Computed values

DFT-PBEsol run on MgMnSn2O6 (magnesium manganese tin oxide) (No. 146) finished: E_f = -1.84 eV atom⁻¹
DFT-PBEsol run on Mg3Hg2SeTe4 (No. 160), using the Cd3Hg2SeTe4 cell parameters finished: directionally averaged hole effective mass (harmonic mean) = 0.132 mₑ